According to a thermal average over PBEsol's bands (fitted to HSE06's), hexagonal In2CaP2 (P6_3/mmc) has an electron conductivity effective mass (HSE06) of 0.289 m₀ and a m*_h,cond (HSE06 bands) of 0.241 m₀.